Computed values

Within rev-vdW-DF2, the (010) HfNbTi2C4 surface in Cm (film thickness 4.7 Å) is found to have an average DOS within approximately ±0.2 eV of the Fermi level of 0.475 states/eV per atom.